Computed values

We ran DFT-r2SCAN on the (0001) face of corundum-type indium oxide (remark: on (0001), O next to In, H to O) and found that its activation energy for H2O* dissociation (this run's DFT functional) is 0.15 eV, its ETS for H2O dissociation with this run's functional is -0.78 eV and its final-state energy EFS for H2O dissociation onto adjacent sites, with this calculation's XC functional is -1.09 eV.

We ran r2SCAN+rVV10 on the (11-20) surface of MgHgTe2 (space group R3m) (remark: on (11−20), O next to Mg, H to Mg and Te) and found that its activation energy for H2O* dissociation (this run's DFT functional) is 1.17 eV and its ETS for H2O dissociation with this run's functional is -0.01 eV.